Calculations on a missing O atom ($\mathrm{V_{O}}$) in AlGaO$_{3}$ (Pna2$_{1}$, orthorhombic) (Wyckoff site 4a, x = 0.15, y = 0.83, z = 0.82) with r2SCAN with HSE06 band edges (remark: further charges may be stable) yield an unpaired-spin count for q = +2 of 0.00, an unpaired-spin count for q = +1 of 1 and an unpaired-spin count for q = 0 of 0.00. With r2SCAN with HSE06 band edges, we obtain for Cd on Bi's site in BiCdS2Br (C2/m) an unpaired-spin count for q = +1 of 0.00, an unpaired-spin count for q = 0 of 1 and an unpaired-spin count for q = -1 of 0.00.